Calculated properties

r2SCAN-D4/SMD//B3LYP-D4 predicts that the aqueous cleavage of the Y-O bond of Y(OH)F(H2O)-OY(OH)2(H2O) (a cluster model of Y2O3) by water (3 further explicit waters, in pure water, hydrolysis) (remark: this method missed its lab check; the metal has fewer neighbors than in many solids, so may react far more easily than its film; the metal may hold too few waters; ωB97M-V's barriers on metals are below measured ones; forms with a further bridge, which can be much lower, were left out) has a Gibbs free energy of activation ΔG‡ at 25 °C for the greatest climb from the reactants or any previously reached minimum of 28.7 kJ mol⁻¹ and a base-10 logarithm of the per-bond Eyring rate (s⁻¹) in neat water at 25 °C of 7.8.